DFT results

Within HSE06, a Na_In center in zinc-blende indium phosphide (global-minimum configuration found for each charge state) is found to have a defect relaxation volume in charge state -1 at EF = E_VBM of 7.9 Å3, a relaxation volume (charge state -1, electron reservoir at the CBM) of -6.3 Å3, a slope of defect formation energy vs. (001) biaxial tensile strain, charge state -1, Fermi level at VBM of -32 meV/%, a minimum ∂E_form/∂ε over orientations, uniaxial tension along [110] with lateral relaxation, charge state -1, Fermi level at Ev of -26 meV/% and an upper limit over orientations of the formation energy vs. tensile strain slope, uniaxial stress along [110], charge -1, Fermi energy at the valence band edge of -5 meV/%. Within HSE06, a H_i center in corundum (aluminum oxide) (global-minimum configuration found for each charge state) (remark: not checked against measurements) is found to have a defect relaxation volume in charge state +1 at EF = E_VBM of 3.1 Å3, a relaxation volume (charge state +1, electron reservoir at the CBM) of 11.3 Å3, a slope of defect formation energy vs. (001) biaxial tensile strain, charge state +1, Fermi level at VBM of 21 meV/%, a minimum ∂E_form/∂ε over orientations, uniaxial tension along [100] with lateral relaxation, charge state +1, Fermi level at Ev of -23 meV/% and an upper limit over orientations of the formation energy vs. tensile strain slope, uniaxial stress along [100], charge +1, Fermi energy at the valence band edge of 30 meV/%. An Y_Zr center in rock-salt zirconium nitride (Fm-3m) was studied in r2SCAN (remark: not checked against measurements), where its Ω_rel equals 4.1 Å3, its biaxial strain coefficient of the formation energy, (001) plane, tensile strain positive equals -105 meV/% and its strain derivative of the defect formation energy under uniaxial tension along [100] equals -43 meV/%. A Mg_i center in ordered Hf0.5Zr0.5O2 (Pc) (chemically ordered alloy, most stable configuration on the diffusion path) was studied in r2SCAN (remark: a rival form or path lies close; not checked against measurements), where its defect relaxation volume in charge state +2 at EF = E_VBM equals 15.6 Å3 and its relaxation volume (charge state +2, electron reservoir at the CBM) equals 19.8 Å3. A Co_i center in wurtzite gallium nitride (P6_3mc) (global-minimum configuration found for each charge state) was studied in HSE06 (remark: not checked against measurements), where its defect relaxation volume in charge state +2 at EF = E_VBM equals 11.5 Å3, its relaxation volume (charge state +2, electron reservoir at the CBM) equals 23.7 Å3, its slope of defect formation energy vs. (001) biaxial tensile strain, charge state +2, Fermi level at VBM equals -294 meV/% and its formation energy strain slope, uniaxial tension ∥ [100], q = +2, EF − E_VBM = 0 equals -100 meV/%. Within r2SCAN, a F_Si center in VSi2 (vanadium disilicide) (P6_222) (remark: another form has nearly the same energy) is found to have a ΔV_rel, 243-site supercell of 2.4 Å3, a d_min(defect–V) of 2.08 Å, a Δr(F), displacement of the defect atom from the site centre of 0.55 Å and a Q_Bader(F), defect atom of -0.79 e. A Ge_Hf center in HfSiO4 (hafnium silicate) (I4_1/amd) (global-minimum configuration found for each charge state) was studied in HSEsol (remark: not checked against measurements), where its defect relaxation volume in charge state +1 at EF = E_VBM equals -7.6 Å3 and its relaxation volume (charge state +1, electron reservoir at the CBM) equals -4.0 Å3. Within r2SCAN, an Ir_Hf center in monoclinic hafnia (P2_1/c) (global-minimum configuration found for each charge state) (remark: not checked against measurements) is found to have a relaxation volume in charge state 0 of -0.9 Å3.